First-principles data

- non-crystalline In–Ga–Zn oxide with [In]:[Ga]:[Zn] = 1:2:1, O atom (bonded to 1 In, 2 Ga and 1 Zn; to 1 In and 2 Ga without the defect; 3.65 Å from the defect) at interstitial H (charge -1; as a hydroxyl; nearest metals Zn at 2.3 Å, Ga at 2.4 Å, Zn at 2.9 Å, In at 2.9 Å and Ga at 3.0 Å): LAK on r2SCAN geometries (remark: such values missed their lab check; a learned potential made the glass; metals trap two of the electrons, and in HSE06 such forms are almost never as stable as charge +1; includes a lasting rearrangement of the glass) quadrupole coupling C_Q of ¹⁷O -2.52 MHz
- Si–O scission (cluster: Si(CH₃)₂(OH)-OSi(OH)₃, model for: low-k OSG, etchant: aq. HF₂⁻), reactants plus 3 explicit H2O, etchant conc. 1 M, direct non-adduct route: B3LYP-D4/C-PCM (remark: this method missed its lab check; a lower path may exist) Gibbs energy rise at 25 °C (between the two points that set ωB97M-V's barrier) 83.5 kJ/mol
- the reaction Mo((CH3)3CN)2(N(CH3)2)2* → Mo((CH3)3CN)2(CH3NCH2)(N(CH3)2)* + H* on Mo(110) precovered with 11.4 Si per nm², 1.75 nm² cell: optB88-vdW//rev-vdW-DF2 (remark: the same calculation in rev-vdW-DF2 missed its lab check on clean surfaces' barriers; the surface itself rearranges; the barrier may be too high, as the path starts above the reactants' lowest state) activation barrier from the adsorbed reactant 1.11 eV
- SiMe3(NMe2) adsorbed on hydroxylated β-Ga2O3(010), with 5.8 terminal OH and 5.8 bridging OH per nm², adsorbed without dissociation, 0.73/nm²: RPBE-D3//r2SCAN+rVV10 (remark: not checked against measurements) adsorption energy (negative if bound) -0.92 eV
- Cl-covered Si(001)-2×1, reaction SiH4(g) + Cl* → H* + SiH3Cl(g) (exchange with a surface group; the two bonds swap partners) at a surface Ge atom next to Ge, 2.36 nm² cell: r2SCAN+rVV10 (remark: not checked against measurements; a higher saddle may lie on the way; other bonds change too; the saddle covers only a later part of the step) activation barrier (from the adsorbed state) 1.37 eV, transition-state energy (relative to the separated reactants) 1.24 eV, reverse barrier (from the adsorbed products) 1.39 eV
- Ir in Fm-3m, (501) surface, unreconstructed, vicinal to (100): DFT-PBEsol (remark: not checked against measurements) surface energy 3.47 J/m²
- Si(110)–SiO₂ interface, O atom (bonded to 1 H at 0.97 Å and 2 Si at 1.74 to 1.87 Å; bonded to the added H; 1.0 Å into the amorphous SiO2 from the interface) at interstitial H (charge +1; 1.2 Å into the amorphous SiO2 from the interface) in a stack: HSE06 ΔSCF (remark: atoms' shifts narrowly missed their lab check; one small model of the interface) core-level O 1s binding-energy shift (relative to the mean line inside the amorphous SiO2 without the defect) 2.45 eV
- Al₃Hf in I4/mmm, tetragonal, random vacancies on the Al sublattice, 6.2 point defects per 100 sites of the D0₂₂ lattice, corresponding to 8% of the aluminum sites: r2SCAN on PBEsol geometries rough share of the projected density of states at the Fermi level (on Hf) 78 %, rough share of the projected density of states at the Fermi level (on Al) 22 %
- non-crystalline In–Ga–Zn oxide with [In]:[Ga]:[Zn] = 2:1:2, O atom (bonded to 2 In and 2 Zn at 1.96 to 2.16 Å), quenched structure 3, no defects: HSE06 on r2SCAN geometries (remark: such values missed their lab check; a learned potential made the glass; the sign means little, as η is near 1) quadrupole coupling C_Q of ¹⁷O -2.87 MHz
- GeO⁻ + Br dissociation channel of isolated GeOBr⁻: ωB97M-V//ωB97X-D3(BJ) (remark: not checked against measurements) dissociation energy at 0 K 4.14 eV
- 4H-carborundum, Ti at the Si position adjacent to a C monovacancy, on a hexagonal C lattice site and a quasi-cubic Si lattice site, total spin moment 0 μB in the 0 charge state and 1 μB in the -1 charge state: HISS (remark: the spin is unsure; a lower electronic state was found; such values missed their lab check) vertical emission energy if radiative (electron capture at charge 0) 1.01 eV, vertical photoionization energy (electron release from charge -1) 2.05 eV, vertical emission energy if radiative (hole capture at charge -1) 1.63 eV, vertical photoionization energy (hole release from charge 0) 2.67 eV
- elementary step AlH(CH₃)F* + * → Al(CH₃)F* + H* on Al₃Ta(110) with Al termination: rev-vdW-DF2 Al-H distance in the transition state (breaking bond) 2.96 Å, magnitude of the transition state's imaginary frequency (rigid slab) 387 cm-1, net Bader charge on the adsorbate in the transition state -1.09 e, zero-point correction to the forward barrier -0.08 eV
- amorphous SiO₂ with 4.1 OH groups/nm², surface O atom (bonded to Si, and to Al of the adsorbate; 0.6 Å below the adsorbate-free surface's top heavy atom; one of 2 alike) beside the adsorbed product of the step O-H* + O-AlMeCl* → (O)2AlCl* + CH4 (earlier: AlMe2Cl monomer binds at O-H and loses Me as CH4), surface concentration Γ = 0.69 nm⁻²: r2SCAN on r2SCAN+rVV10 geometries (remark: one small patch, and a learned potential made the glass; the surface is metastable, as it has a lower form; the product may have lower forms) Bader charge of O (ground state) -1.61 e, Bader charge of O (with the core hole, counting its charge) -0.88 e, range of the initial-state O 1s shifts over the like atoms (highest less lowest) 0.18 eV
- bare Cu(111) surface, N atom (bonded to 3 Si, and to Cu of the surface) of intact adsorbed trisilylamine, surface concentration Γ = 1.14 nm⁻²: r2SCAN ΔSCF on r2SCAN+rVV10 geometries (remark: its lab check passed, but had no case like this) core-level N 1s binding energy (from the Fermi level, calibrated to one measured line) 397.83 eV
- rhombohedral dibismuth tritelluride, B at the Te position, 6c site, nearest neighbors 3 Bi + 2 Te, mean bond length 3.36 Å, elemental reservoirs with Δμ = 0: hybrid DFT (HSE06) (remark: not checked against measurements) formation energy with Fermi level in mid gap 3.75 eV, most stable charge with Fermi level in mid gap -1 e, formation energy with Fermi level at valence band top (charge +3) 2.74 eV, formation energy with Fermi level at valence band top (charge -1) 4.17 eV
- low-density non-crystalline InGaZnO₄ (mass density 5.24 g/cm³), O atom (bonded to 1 In, 1 Ga and 1 Zn at 1.80 to 2.06 Å), quenched structure 4, no defects: HSE06 on r2SCAN geometries (remark: such values missed their lab check; a learned potential made the glass) quadrupole coupling C_Q of ¹⁷O 5.25 MHz
- elemental silicon, substitutional S adjacent to Cl at an interstitial site, charge 0, spin 1/2, about Cs symmetry, nucleus: Cl with 1 Si at 2.09 Å, part of the defect, 2.76 Å from the atom with the most spin: DD-PBE0 on HSE06 geometries quadrupole coupling eQVzz/h of ³⁵Cl -37.0 MHz, net spin on the atom (in its Voronoi cell) 0.026 electrons
- bare TiN(100) surface, ordered monolayer of the phosphonic acid C4H11O3P (R-PO(OH)2 → RPO3* + H2, R = butyl), 3.74 × 10¹⁴ molecules/cm², 1 per cell: optB88-vdW on rev-vdW-DF2 geometries (remark: not checked against measurements; noisy by about 0.05 eV) work function of the uncoated surface 3.20 eV
- 6-coordinate surface site on α-AlF₃(011̄2), ligand transfer F* + SiCl4 → Cl* + SiFCl3, which hands Cl to a top Al atom (originally bonded to 6 F; already with 1 Cl in place of as many F), surface area of 1.92 nm² per cell: r2SCAN+rVV10 (remark: this method missed its lab check on barriers) activation barrier (from the adsorbed state) 1.81 eV, transition-state energy (relative to the separated reactants) 1.17 eV, reverse barrier (from the adsorbed products) 0.77 eV
- fluorine substituting for oxygen in amorphous indium zinc oxide with In:Zn = 2:1, on a fourfold-coordinated O site with In (2.11, 2.14, 2.16 Å) and Zn (2.39 Å) neighbors in the pristine host: DFT (r2SCAN) (remark: a learned potential made the glass; not checked against measurements; one site in one model; in a larger cell the conduction band may take its electrons; includes a lasting rearrangement of the glass) transition level below conduction band (+1/-1) -1.19 eV
- Ta₂I₁₀ in solid form, hypothetical molecular crystal isostructural with the Nb analogue, space group P1̄, 1 f.u. per primitive cell: PBE0-D4//rev-vdW-DF2 (remark: the same calculation in rev-vdW-DF2 missed its lab check on differences between like compounds; melting and decomposition are ignored; the crystal's vibrations may need more k-points) log10 of the vapor pressure in Pa (25 °C) -9.1, log10 of the vapor pressure in Pa (225 °C) 0.6, log10 of the vapor pressure in Pa (275 °C) 1.9, log10 of the vapor pressure in Pa (325 °C) 3.0, sublimation temperature at a vapor pressure of 1 Torr 556 K
- Mo(NtBu)2(NMe2)2 adsorbed on hydroxylated α-Al2O3(0001), with 15.3 bridging OH per nm², coverage 0.73 per nm², intact: RPBE-D3//r2SCAN+rVV10 (remark: not checked against measurements) adsorption energy (negative if bound) -1.15 eV
- hydrogenated amorphous SiCN with 39 atomic percent hydrogen (simulated as Si₃₆N₂₂C₂₈H₅₄), reaction Si-CH3 + HF → Si-F + CH4 of one molecule with one Si-CH3 bond, post-reaction structure, single representative site, starting from Si-C length 1.87 Å, attacked Si coordination 2 N + 2 C, leaving C coordination 3 H + 1 Si, angles at C of 107, 111 and 115 deg to the bond: r2SCAN+rVV10 (remark: the glass is a bond-switching model) Bader charge of the attacked Si 3.04 e, Bader charge of the molecule's F -0.87 e
- OH-terminated a-WO₃ (4.1 OH/nm²) as a model for tungsten native oxide, reaction O-H* + Ru(acac)2(CO)2 → O-Ru(acac)(CO)2* + Hacac (Ru(acac)2(CO)2 = bis(acetylacetonato)dicarbonylruthenium), A = 1.46 nm² per cell: optB88-vdW//r2SCAN+rVV10 (remark: not checked against measurements; one patch of a glass that a learned potential made) reaction energy (from the separated reactants to the adsorbed products) -1.12 eV, reaction energy (from the separated reactants to the separated products) -0.16 eV, desorption energy of the gaseous product 0.97 eV